First-principles data

formula	space group	functional	remark	result
Sr3LaAl8	R3m	DFT-r2SCAN	-	real part of the relative permittivity at 633 nm -6.8; ε2 at 633 nm 20
Na2MgUSe4	P2/m	r²SCAN+rVV10	-	CBM effective mass 3.40 mₑ
Mn3CrO6	R-3	r²SCAN+U	-	C15 -6.6 GPa
MgCrV(PO4)2F2	P1	DFT-HSE06	-	highest Cr on-site moment magnitude within atom-centered spheres 2.39 Bohr magnetons; highest V on-site moment magnitude within atom-centered spheres 1.49 Bohr magnetons
Lu2CuPo2O6(SO4)2	P-1	r²SCAN+U	-	⟨V_Bader⟩(Lu) 11.9 Å^3; ⟨V_Bader⟩(Cu) 9.2 Å^3; ⟨V_Bader⟩(Po) 20.7 Å^3; ⟨V_Bader⟩(S) 3.5 Å^3; ⟨V_Bader⟩(O) 15.3 Å^3
GaCrF5	Immm	r²SCAN+U	-	me*[100] 1.5 mₑ; electron effective mass along [010] 1.5 mₑ; me* along c 1.6 mₑ
Sc4Pt3Cu	R-3m	DFT-r2SCAN	-	interband imaginary permittivity ε″ at 3 eV 3.5; interband imaginary permittivity ε″ at 5 eV 15
TaNbInC	P-3m1	DFT-r2SCAN	metallic, and in good metals electrons carry most of the heat	κel at 300 K from the Wiedemann–Franz relation 30 W m-1 K-1; Pugh's ductility index (B/G) 1.66; longitudinal sound velocity 5.50 km/s; vt 3.18 km/s; average speed of sound 3.53 km/s; ΘD 420 K; κ_min 1.1 W m-1 K-1
HoNiBi	F-43m	DFT-HSE06	4f levels left out	theoretical direct gap Eg^dir 1.11 eV
Ba4Sb3	I-43d	r²SCAN+rVV10	-	G 15.5 GPa; E-modulus 39.8 GPa; ν 0.28; density 5.33 g/cm3; bulk modulus of elasticity 30.6 GPa; universal anisotropy index (5G_V/GR + KV/KR − 6) 0.47
Mg(ClO4)2·2H2O	C2/m	DFT-HSE06	-	theoretical direct gap Eg^dir 7.86 eV; theoretical Eg^SOC 7.83 eV
HfZrZn2Ga	Amm2	DFT-r2SCAN	-	dNN(Zn–Zn) 2.48 Å; nearest-neighbour bond length d(Zn–Ga) 2.61 Å; nearest-neighbour bond length d(Hf–Zn) 2.84 Å; nearest-neighbour bond length d(Zr–Zn) 2.85 Å
LaAgGaAl2	Imm2	DFT-r2SCAN	-	E_f -0.5 eV atom⁻¹
SrCl2F8	I422	r²SCAN shifted to the HSE06 gap	-	n(E ⊥ c) at 589 nm 1.61; refractive index n in the crystallographic c direction at λ = 589 nm 1.83
Ba2Zn2As3	C2/m	r²SCAN+rVV10	-	CBM effective mass 0.43 mₑ
NiAu8Zn2	C2/m	DFT-r2SCAN	-	Ni 3d partial density of states at the Fermi level per eV per Ni atom 1.26; Au 5d partial density of states at the Fermi level per eV per Au atom 0.088; Zn 3d partial density of states at the Fermi level per eV per Zn atom 0.005